Simulation summary

At the DFT-PBEsol level, the Al_Ni defect in Ba3CaNi (space group R-3m) (site fraction 1/7) shows a density of states within about 0.4 eV of the Fermi energy of 1.042 states/eV per atom.
According to r2SCAN+D3(BJ), Ta3B4 (space group Immm) has a density of states within about 0.4 eV of the Fermi energy of 0.253 states/eV per atom.
At the DFT (LDA) level, the Cd_In defect (site 3 of 5) in In5GaP2Sb4 (space group P1) (site fraction 1/10) shows a density of states within about 0.4 eV of the Fermi energy of 0.187 states/eV per atom.
At the rev-vdW-DF2 level, the Sn_As defect (site 1 of 3) in Ba2AuCu3As4 (space group C222) (site fraction 1/12) shows a density of states within about 0.4 eV of the Fermi energy of 0.356 states/eV per atom.
According to DFT-r2SCAN, FePt2Sn4 (space group P-1) has a density of states within about 0.4 eV of the Fermi energy of 0.362 states/eV per atom and a highest spin moment of any atom of 2.881 μB.
At the DFT-PBEsol level, VAu5 (space group P2/m) shows a density of states within about 0.4 eV of the Fermi energy of 0.783 states/eV per atom, a spin polarisation near the Fermi level of 45.69 %, a Voigt–Reuss–Hill shear modulus of 35.37 GPa, a Young's modulus E in the Hill approximation of 99.06 GPa, a highest spin moment of any atom of 2.239 μB and a Voigt-Reuss-Hill Poisson ratio ν_VRH of 0.400.
According to DFT-PBEsol, HfNi11P (space group C2/m) has a density of states within about 0.4 eV of the Fermi energy of 1.386 states/eV per atom.
According to DFT-PBEsol, UAsTe (space group P4/nmm) has a density of states within about 0.4 eV of the Fermi energy of 2.194 states/eV per atom, a spin polarisation near the Fermi level of 83.30 % and a highest spin moment of any atom of 2.046 μB. Measurements on UAsTe (I4/mmm) find an ordered moment of 1.29 μB (for U, neutron diffraction).
At the v2-sregTM level, the Cr_Pd^× defect (site 2 of 5) in CrPd14Ga (space group P4/mmm) (calculated in a cell of 32 atoms) shows a density of states within about 0.4 eV of the Fermi energy of 1.203 states/eV per atom, a spin polarisation near the Fermi level of 21.11 % and a highest spin moment of any atom of 3.190 μB.
According to DFT-PBEsol, La4Ni3CO7 (space group Cmme) (close dopant pair) has a density of states within about 0.4 eV of the Fermi energy of 0.439 states/eV per atom, a spin polarisation near the Fermi level of -10.49 %, a total magnetization of the cell of 4.653 μB and a highest spin moment of any atom of 0.493 μB.
According to DFT-HSE06, the V_Hf^× defect (site 2 of 2) in Hf3Ti2C5 (space group Immm) (calculated in a cell of 30 atoms) has a density of states within about 0.4 eV of the Fermi energy of 0.207 states/eV per atom.
According to HISS, the Fe_Au defect in NbAu2 (space group P6/mmm) (site fraction 1/18) has a density of states within about 0.4 eV of the Fermi energy of 0.288 states/eV per atom, a spin polarisation near the Fermi level of -20.92 % and a highest spin moment of any atom of 3.471 μB.
According to AM05, CoS (space group P-3m1) has a density of states within about 0.4 eV of the Fermi energy of 0.883 states/eV per atom.
According to DFT-PBEsol, the Au_Co defect in PtCoO2 delafossite (site fraction 1/7) has a density of states within about 0.4 eV of the Fermi energy of 0.403 states/eV per atom, a spin polarisation near the Fermi level of 6.03 %, a total magnetization of the cell of 1.468 μB and a highest spin moment of any atom of 0.445 μB.
According to HISS, the V_Mn^× defect in MnAgAl2 (space group P4/mmm) (calculated in a cell of 32 atoms) has a density of states within about 0.4 eV of the Fermi energy of 0.236 states/eV per atom, a spin polarisation near the Fermi level of -3.37 %, a total magnetization of the cell of 22.95 μB and a highest spin moment of any atom of 3.776 μB.
According to DFT-r2SCAN, Re substituting for Ni (site 1 of 2) in SrNi4O8 (space group R-3m) (1 in 8) has a density of states within about 0.4 eV of the Fermi energy of 0.308 states/eV per atom, a spin polarisation near the Fermi level of 47.67 %, a total magnetization of the cell of 6.953 μB and a highest spin moment of any atom of 1.585 μB.
According to DFT-HSE06, the Sc_Hf^× defect in Sc2HfRu3 (space group P4/mmm) (calculated in a cell of 24 atoms) has a density of states within about 0.4 eV of the Fermi energy of 0.468 states/eV per atom.
According to DFT-r2SCAN, the N_O defect (next to 1 Ti and 2 V) in TiVO4 (space group I41md) (site fraction 1/24) has a density of states within about 0.4 eV of the Fermi energy of 0.234 states/eV per atom, a spin polarisation near the Fermi level of 99.06 %, a total magnetization of the cell of 5 μB and a highest spin moment of any atom of 0.869 μB.
At the SCAN+rVV10 level, the Y_Ba defect in Ba2ZnAl7 (space group P-4m2) (site fraction 1/8) shows a density of states within about 0.4 eV of the Fermi energy of 0.264 states/eV per atom.
According to DFT-PBEsol, the Ru_Os defect in NdOs4P12 skutterudite (site fraction 1/8) has a density of states within about 0.4 eV of the Fermi energy of 0.667 states/eV per atom, a spin polarisation near the Fermi level of 39.25 %, a total magnetization of the cell of 6.306 μB and a highest spin moment of any atom of 3.156 μB.
According to MS0, the Cd_Ga defect (next to 6 Mg and 3 Sc) in MgScGa (space group P31m) (site fraction 1/9) has a density of states within about 0.4 eV of the Fermi energy of 0.372 states/eV per atom.
According to optB86b-vdW, Ge substituting for Al in Pt7Al (space group Fm-3m) (1 in 4) has a density of states within about 0.4 eV of the Fermi energy of 0.984 states/eV per atom.
At the MVS level, Ca3Ir2B (space group C2/c) shows a density of states within about 0.4 eV of the Fermi energy of 0.441 states/eV per atom.
At the OFR2 level, Hf2Ni (space group I4/mcm) (remark: doubtful: the average over energy may be far from the value at the Fermi level itself, and can even change the other way) shows a density of states within about 0.4 eV of the Fermi energy of 1.149 states/eV per atom.
According to HSE12, the Bi_Sn defect in Au4Sn3 (space group I-43d) (site fraction 1/12) has a density of states within about 0.4 eV of the Fermi energy of 0.300 states/eV per atom.
At the DFT-PBEsol level, the Cd_Mg defect in Mg4Co (space group I4/m) (site fraction 1/20) shows a density of states within about 0.4 eV of the Fermi energy of 0.552 states/eV per atom.
According to DFT-HSE06, the La_i^× defect in La2Pt3AuAl4 (space group P-4m2) (calculated in a cell of 40 atoms) has a density of states within about 0.4 eV of the Fermi energy of 0.430 states/eV per atom.
According to HISS, the Si_Al defect in MnAl2 (space group Fddd) (6.25% Si doping) (remark: doubtful: the cells may differ in a second way, such as a distortion that only some of them made, so their differences needn't come from the stated change) has a density of states within about 0.4 eV of the Fermi energy of 0.403 states/eV per atom, a spin polarisation near the Fermi level of -26.48 %, a total magnetization of the cell of 30.5 μB and a highest spin moment of any atom of 4.226 μB.
At the DFT-HSE06 level, Hf substituting for Zr (16-fold site) in Zr4CuN2 (space group P21/m) (1 in 16) shows a density of states within about 0.4 eV of the Fermi energy of 0.331 states/eV per atom.
At the r2SCAN+SOC level, Ba3Au2Zn2P4 (space group P-3m1) shows a density of states within about 0.4 eV of the Fermi energy of 0.138 states/eV per atom.
According to DFT-r2SCAN, molybdenum diphosphide (space group Cmc21) has a density of states within about 0.4 eV of the Fermi energy of 0.164 states/eV per atom.
According to TM, Y5Ge6 (space group Cmmm) has a density of states within about 0.4 eV of the Fermi energy of 0.442 states/eV per atom.